Ta4W3Mo4 (C2/m), neutral Ta-on-Mo antisite (next to 3 Mo, 2 Ta and 3 W), 44-atom cell; hybrid DFT (HSE06); near-Fermi-level density of states (DOS, window half-width ≈ 0.4 eV): 0.475 states/eV per atom